Calculated properties

formula & functional & remark & theoretical gate dielectric bandgap [eV] \\
\hline
a-P$_{0.5}$Si$_{0.5}$O$_{1.64}$N$_{0.41}$/GaN interface & dielectric-dependent PBE0 & a learned potential made the glass & 7.92 \\